Simulation summary

formula & symmetry & system & theory & remark & result \\
\hline
rhodium monosilicide & Pnma, #62 & Co in an interstitial position & r²SCAN & not checked against measurements & dissolution energy of Co, referenced to bulk Co 1.75 eV \\
W interstitial in a-Ni50Zr50 & - & seeded in the largest open-volume sites and relaxed, site-averaged & PBEsol on r2SCAN geometries & not checked against measurements; a learned potential made the glass & E_sol (ref. bulk W) 1.10 eV; solution energy at the saddle point of the lowest-barrier hop, relative to bulk W 2.34 eV \\
an extra Ru atom in amorphous La2O3 & - & charge +3, Fermi level at mid-gap, mean over cells' lowest sites & r2SCAN+rVV10 on r2SCAN geometries & not checked against measurements; a learned potential made the glass; the glass settled further in some cells & E_sol (ref. bulk Ru) 0.73 eV \\
CoSi2 & Fm-3m & Ar trapped at a vacancy of Co, Ar next to 8 Si, including the vacancy's formation, Ar taken from Ar gas, removed Co referred to the pure element & PBEsol on rescaled r2SCAN geometries & not checked against measurements & energy of solution ΔE_sol (ZPE not included) 8.01 eV; solution energy E_sol with r²SCAN ZPE 8.05 eV \\
tantalum(III) nitride & P-62m, #189 & Mo in an interstitial position & RPBE on r2SCAN geometries & not checked against measurements; may not be converged with the cell's size & dissolution energy of Mo, referenced to bulk Mo 9.00 eV \\
dipalladium silicide & P-62m, #189 & Cu substituting for Si, lowest of the nonequivalent sites, elemental-reference or zero-vacancy-energy bounds for the rich limits, equilibrium with other compounds disregarded & PBEsol on r2SCAN geometries & not checked against measurements & solution energy of Cu under Pd-rich conditions, relative to bulk Cu -0.25 eV; solution energy of Cu under Si-rich conditions, relative to bulk Cu 2.04 eV \\
Rh interstitial in a-MgSiO3 & - & total charge -1, EF halfway between the band edges, sample mean over cells with the metal at each cell's lowest-energy site & HSE06 on r2SCAN geometries & not checked against measurements; a learned potential made the glass & E_sol vs. isolated Rh atom -0.62 eV \\
dinickel silicide & Pnma, #62 & Hf substituting for Ni, most stable of the symmetry-inequivalent sites & PBEsol on r2SCAN geometries & not checked against measurements & solution energy of Hf relative to bulk Hf and bulk Ni 1.02 eV \\
titanium monoaluminide & P4/mmm, #123 & bromine trapped by the aluminum vacancy, Br coordinated by 8 Ti and 4 Al, vacancy formation energy included, Br from HBr releasing H2, removed Al referenced to elemental Al & r2SCAN+rVV10 on rescaled r2SCAN geometries & not checked against measurements; run without spin, though r2SCAN would give the crystal moments & energy of solution ΔE_sol (ZPE not included) 2.63 eV; solution energy E_sol with r²SCAN ZPE 2.62 eV \\
Ir interstitial in a-Si4O5N2 & - & total charge -1, EF halfway between the band edges, sample mean over cells with the metal at each cell's lowest-energy site & r²SCAN & not checked against measurements; a learned potential made the glass & E_sol (ref. bulk Ir) 2.82 eV; E_sol vs. isolated Ir atom -4.28 eV \\
TiAlN2 & I41/amd, #141 & He in an interstitial position, ground-state site, source gas: He & r2SCAN+rVV10 on rescaled r2SCAN geometries & not checked against measurements & energy of solution ΔE_sol (ZPE not included) 5.18 eV; solution energy E_sol with r²SCAN ZPE 5.35 eV \\
gold dialuminide & Fm-3m, #225 & B in an interstitial position, most stable site, B takes a site of Au and pushes that atom out, B next to 8 Al, host Au displaced off the lattice sites, B taken from α-rhombohedral B & r²SCAN & not checked against measurements; the lowest interstitial has a host atom off its site, which may take a high barrier to reach & energy of solution ΔE_sol (ZPE not included) 2.80 eV \\
dititanium nitride & P42/mnm, #136 & Cr substituting for Ti, chemical potentials bounded by the elemental phases or spontaneous vacancy formation, competing compounds not considered & RPBE on r2SCAN geometries & not checked against measurements & solution energy of Cr under Ti-rich conditions, relative to bulk Cr 1.50 eV; solution energy of Cr under N-rich conditions, relative to bulk Cr -0.27 eV \\
RuSi & Pm-3m & Sb on Ru's site, rich limits set by the pure elements or spontaneous vacancies, ignoring other compounds & PBEsol on r2SCAN geometries & not checked against measurements; may not be converged with the cell's size & solution energy of Sb under Ru-rich conditions, relative to bulk Sb 5.97 eV; solution energy of Sb under Si-rich conditions, relative to bulk Sb 5.05 eV \\
added antimony atom in sp²-hybridized amorphous BN & - & total charge +2, EF halfway between the band edges, sample mean over cells with the metal at each cell's lowest-energy site & r²SCAN & not checked against measurements; the glass is a bond-switching model; the glass settled further in some cells & E_sol (ref. bulk Sb) 2.77 eV; E_sol vs. isolated Sb atom 0.23 eV \\
an extra Sc atom in hydrogenated amorphous silicon nitride (SiN:H) with 20% H & - & charge +3, Fermi level at mid-gap, mean over cells' lowest sites & PBEsol on r2SCAN geometries & not checked against measurements; the glass is a bond-switching model & E_sol (ref. bulk Sc) 0.65 eV; E_sol vs. isolated Sc atom -3.88 eV \\
TiC & Fm-3m & He trapped at a vacancy of Ti, He next to 5 Ti and 14 C, host C displaced off the lattice sites, including the vacancy's formation, He taken from He gas, removed Ti referred to the pure element & r2SCAN+rVV10 on rescaled r2SCAN geometries & not checked against measurements & energy of solution ΔE_sol (ZPE not included) 8.35 eV; solution energy E_sol with r²SCAN ZPE 8.41 eV \\
Ir interstitial in a-Al2SiO5 & - & total charge +1, EF halfway between the band edges, sample mean over cells with the metal at each cell's lowest-energy site & r2SCAN+rVV10 on r2SCAN geometries & not checked against measurements; a learned potential made the glass & E_sol (ref. bulk Ir) 4.04 eV; E_sol vs. isolated Ir atom -3.53 eV \\
amorphous Na2Si2O5 & - & one N2 molecule, at one cell's lowest site, centred 2.92 Å from the nearest atom of the undisturbed glass, closest contact N to Na 2.46 Å & r2SCAN on r2SCAN+rVV10 geometries & not checked against measurements; a learned potential made the glass; bonds of the glass change & solution energy E_sol (gas-phase reference, negative = bound) -0.10 eV \\
trimolybdenum silicide & Pm-3n, #223 & carbon trapped by the molybdenum vacancy, C coordinated by 1 Si and 5 Mo, vacancy formation energy included, C from CH4 releasing H2, removed Mo referenced to elemental Mo & r²SCAN & not checked against measurements & energy of solution ΔE_sol (ZPE not included) 4.94 eV; ZPE-corrected solution energy 4.34 eV \\
TiSi & Pnma & Li on Si's site, rich limits set by the pure elements or spontaneous vacancies, ignoring other compounds & optB86b-vdW on r2SCAN geometries & not checked against measurements & solution energy of Li under Ti-rich conditions, relative to bulk Li 0.58 eV; solution energy of Li under Si-rich conditions, relative to bulk Li 2.13 eV \\
TiN & Fm-3m & interstitial Re & PBEsol on r2SCAN geometries & not checked against measurements & dissolution energy of Re, referenced to bulk Re 11.08 eV \\
ScAl & Pm-3m & Mn on Sc's site & optB86b-vdW on r2SCAN geometries & not checked against measurements & solution energy of Mn relative to bulk Mn and bulk Sc 1.14 eV \\
tantalum diboride & P6/mmm, #191 & chlorine trapped by the tantalum vacancy, Cl coordinated by 10 B and 2 Ta, vacancy formation energy included, Cl from HCl releasing H2, removed Ta referenced to elemental Ta & RPBE on rescaled r2SCAN geometries & not checked against measurements; the real crystal is probably full of vacancies, unlike this ideal one & energy of solution ΔE_sol (ZPE not included) 7.74 eV; solution energy E_sol with r²SCAN ZPE 7.75 eV \\